Compound	Space group	System	Theory	Result	measured
Hg$_2$CuTi$_2$	I4/mmm, no. 139	-	r2SCAN+rVV10	density 10.71 g/cm³; energy above competing phases 72 meV/atom; cohesive energy 3.15 eV/atom; states at Fermi level 0.41 per eV per atom	-
In$_2$ZnGeN$_4$	I-42m, no. 121	-	r2SCAN+rVV10	density 6.62 g/cm³; energy above competing phases 45 meV/atom; cohesive energy 4.01 eV/atom	-
ThPt$_2$La$_4$Te$_8$	I-4, no. 82	-	r2SCAN+rVV10	density 7.82 g/cm³; energy above competing phases 69 meV/atom; cohesive energy 5.23 eV/atom	-
antimony sesquioxide	P2$_1$/c, no. 14	spin polarization neglected	r2SCAN+rVV10	density 5.59 g/cm³; cohesive energy 4.22 eV/atom	Sb2O3 (phase not stated): density = 5.75 g/cm³ (powder), cohesive energy = 4.14 eV per atom (heats of formation)
Sc6Ta2C7	Fm-3m	-	r2SCAN	density 6.18 g/cm³; energy above competing phases 41 meV/atom; cohesive energy 6.93 eV/atom; states at Fermi level 0.26 per eV per atom	-
MnSn$_4$O$_{24}$P$_5$	P1, no. 1	-	r2SCAN+rVV10	density 3.84 g/cm³; energy above competing phases 76 meV/atom; cohesive energy 5.09 eV/atom	-
HgCs$_2$Se	Fm-3m, no. 225	-	r2SCAN+rVV10	density 5.90 g/cm³; cohesive energy 2.20 eV/atom	-
Co4Ni5Al	Cmmm	-	r2SCAN	density 8.56 g/cm³; energy above competing phases 27 meV/atom; cohesive energy 4.71 eV/atom; states at Fermi level 0.66 per eV per atom	-
Nb$_2$Ta$_3$O$_{11}$Cl$_2$	Amm2, no. 38	-	r2SCAN+D4	density 5.75 g/cm³; states at Fermi level 0.196 per eV per atom	-
MnNiF$_8$	P-42$_1$m, no. 113	-	r2SCAN+rVV10	density 4.07 g/cm³; energy above competing phases 23 meV/atom; cohesive energy 3.64 eV/atom	-
Ag$_2$Ba$_5$As$_2$S	C2/m, no. 12	-	r2SCAN+rVV10	density 4.86 g/cm³; energy above competing phases 170 meV/atom; cohesive energy 3.76 eV/atom	-
Ba4LaS5	I4/m	-	r2SCAN+rVV10	density 4.59 g/cm³; energy above competing phases 32 meV/atom; cohesive energy 5.26 eV/atom; states at Fermi level 0.26 per eV per atom	-
W$_6$GeSi	P4mm, no. 99	-	r2SCAN	density 16.39 g/cm³; energy above competing phases 35 meV/atom; cohesive energy 7.07 eV/atom; states at Fermi level 0.20 per eV per atom	-
LiNaO	P6$_3$/mmc, no. 194	-	r2SCAN	density 2.46 g/cm³; energy above competing phases 63 meV/atom; cohesive energy 3.44 eV/atom	-
PaLaO$_4$	R-3m, no. 166	-	PBEsol	density 8.69 g/cm³; energy above competing phases -141 meV/atom	-
Mg2ZnO3	Pnma	-	r2SCAN+rVV10	density 4.79 g/cm³; energy above competing phases 22 meV/atom; cohesive energy 4.86 eV/atom	-